SrCaIrGaO6 [Cm], -2% uniaxial strain along [001]; DFT (r2SCAN) (remark: doubtful: two programs disagree under PBEsol); density of states within about 0.2 eV of the Fermi level: 0.349 states/eV per atom; spin polarisation near the Fermi level: -98.97 %
D022 NbAl3 [I4/mmm], -2% biaxial strain in the (110) plane; DFT (r2SCAN); density of states within about 0.2 eV of the Fermi level: 0.141 states/eV per atom; energy relative to the unstrained cell: 14.59 meV/atom; mean in-plane stress, positive in tension: -7.731 GPa
Zr3W2 [I4/mmm], on the lattice of Ta3W2; hybrid DFT (HSE06); calculated band gap: 0.00 eV
PuIn3 [P4/mmm], +2.4% biaxial strain in the (001) plane; r²SCAN+SOC (remark: not the ground state); calculated band gap: 0.00 eV
TiAlO3 [Pnma], -3% uniaxial strain along [010]; PBEsol+DMFT; largest lasting moment of a d shell in the paramagnet: 0.974 μB; largest instantaneous moment of a d shell: 1.324 μB
MgHgZnSe3 [P63mc], at 6 GPa; DFT (r2SCAN); mean electron effective mass: 0.11 electron masses
Mo2RuCo [P4/mmm]; r²SCAN+SOC; density of states within about 0.2 eV of the Fermi level: 0.829 states/eV per atom
GaBi5 [C2/c], at 6 GPa; r²SCAN+D3(BJ); density of states within about 0.4 eV of the Fermi level: 0.484 states/eV per atom
Nb6Pt7 [R-3m]; DFT-PBEsol; density: 15.02 g/cm³; mean distance to the nearest neighbour: 2.663 Å; lattice constant a: 5.189 Å; lattice constant c: 27.36 Å; mean distance from the Nb site to its first shell of neighbours: 3.030 Å
phenanthrene (C14H10), at 2 GPa; rVV10 (remark: doubtful: the cell isn't fully relaxed); lowest optical phonon at the zone centre (negative if imaginary): 45.38 cm⁻¹
Pb2CdS2Se [Immm]; PET-MAD-S 1.6 (machine-learned potential); volume: 25.3 Å³ per atom
SrCa4MgSe6 [C2/m]; MS2 (remark: doubtful: it includes the strain energy of another functional's geometry); formation energy: -2.00 eV per atom